crystal; space group; system; functional; remark; result
coherent epitaxial film of Al0.25Ga0.75N on the (0001) surface of GaN; -; "Ga atom (bonded to 4 N at 1.95 to 1.96 Å; 3.4 Å from the defect's centre; 4.2 Å into the Al0.25Ga0.75N from the interface at the Ga face (0001) of GaN) (the higher in binding energy of 2 such) at interstitial H (charge +1; 5.3 Å into the Al0.25Ga0.75N from the interface at the Ga face (0001) of GaN) in a stack"; r²SCAN ΔSCF on HSE06 geometries; "atoms' shifts narrowly missed their lab check; one small model of the interface; the alloy is an ordered stand-in; includes this model's interface dipole"; Ga 2p XPS peak shift towards higher binding energy from the mean peak position inside defect-free GaN 0.42 eV
amorphous indium gallium zinc oxide with an atomic ratio of In:Ga:Zn = 1:3:2; -; "Ga atom (with a share of the trapped electrons; neighbours O at 1.91, 1.91 and 1.98 Å; nearest metal In at 2.68 Å; 2.96 Å from the defect) at interstitial H (charge -1; as a hydroxyl; nearest metals Ga at 2.4 Å, Zn at 2.4 Å, In at 2.7 Å, Ga at 3.0 Å and Ga at 3.0 Å)"; LAK ΔSCF on r²SCAN geometries; "not checked against measurements; a learned potential made the glass; metals trap two of the electrons, and in HSE06 such forms are almost never as stable as charge +1; without the cell's charged background, about 0.2 eV higher per unit of positive charge"; ΔEB(Ga 2p) with respect to the pristine-film Ga average -0.73 eV
a-Ga-Zn-O (cation ratio Ga:Zn = 5:1); -; "Ga atom (with a share of the trapped electrons; neighbours O at 1.86, 1.90 and 1.91 Å; nearest metal Ga at 2.61 Å; 3.68 Å from the defect) at interstitial H (charge -1; as a hydroxyl; nearest metals Ga at 2.4 Å, Ga at 2.6 Å, Zn at 2.7 Å, Ga at 3.0 Å and Ga at 3.2 Å)"; r²SCAN ΔSCF; "not checked against measurements; a learned potential made the glass; metals trap two of the electrons; includes a lasting rearrangement of the glass; without the cell's charged background, about 0.2 eV higher per unit of positive charge"; ΔEB(Ga 2p) with respect to the pristine-film Ga average -0.41 eV
wurtzite GaN; P63mc; K on Ga's site, charge -2, atom: Ga with 4 N at 1.86 to 1.98 Å, 3.2 Å from the defect; r²SCAN ΔSCF; such values missed their lab check, which had only other elements; "EB(Ga 2p) − EB(Ga 2p, perfect crystal) -0.97 eV; Ga 2p initial-state CLS vs. defect-free bulk -0.94 eV; final-state relaxation contribution to the Ga 2p BE shift from the perfect-lattice value -0.03 eV"
amorphous indium gallium zinc oxide with an atomic ratio of In:Ga:Zn = 2:3:1; -; "Ga atom (with a share of the trapped electrons; neighbours O at 1.88, 1.91 and 1.96 Å; nearest metal In at 2.65 Å; 3.05 Å from the defect) at interstitial H (charge -1; as a hydroxyl; nearest metals Ga at 2.4 Å, Zn at 2.6 Å, In at 2.8 Å, Ga at 3.0 Å and Ga at 3.1 Å)"; r²SCAN ΔSCF; "not checked against measurements; a learned potential made the glass; metals trap two of the electrons, and in HSE06 such forms are almost never as stable as charge +1; includes a lasting rearrangement of the glass; without the cell's charged background, about 0.2 eV higher per unit of positive charge"; ΔEB(Ga 2p) with respect to the pristine-film Ga average -0.30 eV
a-Ga-Zn-O (cation ratio Ga:Zn = 2:1); -; "Ga atom (neighbours O at 1.86, 1.97, 2.04 and 2.09 Å; H at 1.60 Å; nearest metal Zn at 2.91 Å; 1.6 Å from the defect) at an O vacancy holding two H (charge 0; as two H on metals; the missing O was bonded to 2 Ga and 2 Zn; nearest metals Zn at 1.7 Å, Ga at 2.0 Å, Ga at 2.2 Å, Zn at 2.4 Å and Zn at 3.5 Å)"; r²SCAN ΔSCF; "not checked against measurements; a learned potential made the glass"; ΔEB(Ga 2p) with respect to the pristine-film Ga average -0.11 eV
non-crystalline Al2O3 layer over a non-crystalline InGaZnO4 underlayer; -; "Ga atom (bonded to 1 H at 1.70 Å and 4 O at 1.88 to 1.95 Å; bonded to the added H; 0.8 Å into the amorphous InGaZnO4 from the interface) at an O vacancy with added 2 H (charge +2; 1.7 Å into the amorphous InGaZnO4 from the interface) in a stack"; r²SCAN ΔSCF on HSE06 geometries; "atoms' shifts narrowly missed their lab check; one small model of the interface"; Ga 2p binding energy shift relative to the average inside the defect-free amorphous InGaZnO4 0.49 eV
a-In-Ga-O (cation ratio In:Ga = 1:2); -; "Ga atom (neighbours O at 1.81, 1.88 and 1.94 Å; H at 1.53 Å; nearest metal Ga at 3.04 Å; 1.53 Å from the defect) at an O vacancy holding two H (charge 0; as two H on metals; the missing O was bonded to 2 Ga; nearest metals Ga at 1.7 Å, Ga at 1.9 Å, Ga at 2.6 Å, In at 3.4 Å and In at 3.5 Å)"; LAK ΔSCF on r²SCAN geometries; "not checked against measurements; a learned potential made the glass; includes a lasting rearrangement of the glass"; ΔEB(Ga 2p) with respect to the pristine-film Ga average 0.04 eV
amorphous indium gallium zinc oxide with an atomic ratio of In:Ga:Zn = 1:3:6; -; "Ga atom (neighbours O at 1.81, 1.84, 1.86 and 1.90 Å; nearest metal Zn at 3.01 Å), quenched structure 7, no defects"; r²SCAN ΔSCF; "not checked against measurements; a learned potential made the glass"; ΔEB(Ga 2p) with respect to the pristine-film Ga average 0.07 eV
amorphous indium gallium zinc oxide with an atomic ratio of In:Ga:Zn = 2:1:1; -; "nearest metal to an H on metal at an O vacancy holding one H (charge -1; with two electrons trapped on metals)"; r²SCAN ΔSCF; "not checked against measurements; a learned potential made the glass; without the cell's charged background, about 0.2 eV higher per unit of positive charge; most sites may ionize in a larger cell; some sites aren't minima in HSE06; some sites include a lasting rearrangement of the glass; most sites are probably less stable than at charge +1"; "Ga 2p ⟨ΔEb⟩ over 10 Ga sites (zero at the mean Ga binding energy of the film without defects) -0.08 eV; Ga 2p binding energy minus its mean value in the defect-free film (minimum over 10 Ga sites) -0.65 eV; Ga 2p core-level binding energy shift relative to the Ga average in the defect-free film (maximum over 10 sites where the atom is Ga) 0.29 eV"
amorphous InGaZnO4 of low density (5.24 g/cm³); -; "Ga atom (neighbours O at 1.80, 1.84, 1.85 and 1.91 Å; nearest metal In at 3.11 Å; 3.76 Å from the defect) at interstitial H (charge +1; as a hydroxyl; nearest metals Ga at 2.4 Å, Ga at 2.6 Å, In at 2.8 Å, In at 3.1 Å and Zn at 3.3 Å)"; HSE06 ΔSCF on r²SCAN geometries; "not checked against measurements; a learned potential made the glass; includes a lasting rearrangement of the glass; without the cell's charged background, about 0.2 eV higher per unit of positive charge"; ΔEB(Ga 2p) with respect to the pristine-film Ga average 0.31 eV
amorphous indium gallium zinc oxide with an atomic ratio of In:Ga:Zn = 2:1:3; -; "Ga atom (neighbours O at 1.82, 1.86 and 1.90 Å; H at 1.55 Å; nearest metal Zn at 3.04 Å; 1.55 Å from the defect) at an O vacancy with one H 2.2 Å away (charge -1; as H on metal; the missing O was bonded to 1 Ga and 2 Zn; the metals nearest to the vacant site are In at 1.6 Å, In at 1.8 Å, Ga at 2.5 Å, Zn at 2.6 Å and Zn at 3.2 Å)"; LAK ΔSCF on r²SCAN geometries; "not checked against measurements; a learned potential made the glass; the structure isn't a minimum in HSE06; metals trap two of the electrons, and in HSE06 such forms are almost never as stable as charge +1; includes a lasting rearrangement of the glass; without the cell's charged background, about 0.2 eV higher per unit of positive charge"; ΔEB(Ga 2p) with respect to the pristine-film Ga average -0.23 eV